Computed values

crystal	case	theory	remark	result
cyclo[CCCCHCHCH](ads) → CCHCHCHCC(ads) on the Al-terminated (100) surface of RuAl	-	rev-vdW-DF2	not checked against measurements	reaction energy E_rxn, non-interacting separate adsorbates 1.29 eV
fluorinated (010)-oriented beta-phase Ga₂O₃, fluorine areal density 11.6×10¹⁴ cm⁻²	ligand transfer F* + AlCl(CH3)2 → Cl* + AlF(CH3)2, which hands Cl to a top Ga atom (originally bonded to 3 F and 2 O; already with 1 Cl in place of as many F), 1.37 nm² surface cell	HSE06-D3(BJ)//r²SCAN+rVV10	not checked against measurements; other bonds change too; the ligand ends on another atom; the surface is metastable, as it has a lower form	overall reaction energy, separated reactants to separated products -0.59 eV; desorption energy of the volatile product 1.39 eV
gaseous Ti(OiPr)⁺	triplet, cation of: isopropoxotitanium	PBE0-D3(BJ)//ωB97X-D3(BJ)	the singlet is spin-contaminated, so the true gap is probably about twice this	ΔE(triplet → singlet) excluding zero-point energy 0.43 eV
the reaction SiH2Cl2* → SiH2Cl* + Cl* on Si-terminated IrSi(011) (axes b < a < c)	-	optB88-vdW//rev-vdW-DF2	not checked against measurements	reaction energy E_rxn, non-interacting separate adsorbates -1.59 eV